Formula & Symmetry & System & Functional & Result \\
\hline
ordered Sn$_{0.25}$Ge$_{0.75}$O$_{2}$ & Cmmm, No. 65 & [010] axis strained uniaxially by +2.4% & PBEsol & cell length a 6.369 angstrom; lattice parameter b 6.583 angstrom; c 5.909 angstrom; crystal density 6.228 g cm⁻³; nearest-neighbor distance averaged over all atoms 1.912 angstrom; smallest first-neighbour distance of germanium 1.878 angstrom \\
ordered W$_{0.5}$Mo$_{0.5}$SeTe & P3m1, No. 156 & (0001) in-plane biaxial strain of +0.75% & rVV10 & cell length a 3.499 angstrom; crystal density 7.942 g cm⁻³; nearest-neighbor distance averaged over all atoms 2.663 angstrom; smallest first-neighbour distance of molybdenum 2.603 angstrom; distance from molybdenum to the furthest atom in its first coordination sphere 2.747 angstrom; strain along the (0001) plane normal -0.397 % \\
NbMoN$_{2}$ & P3m1, No. 156 & - & r2SCAN & cell length a 2.892 angstrom; c 11.51 angstrom; crystal density 8.637 g cm⁻³; nearest-neighbor distance averaged over all atoms 2.179 angstrom; smallest first-neighbour distance of niobium 2.191 angstrom; distance from niobium to the furthest atom in its first coordination sphere 2.278 angstrom \\
V$_{4}$Co$_{2}$B & Fd$\bar{3}$m, No. 227 & - & PBE & cell length a 10.98 angstrom \\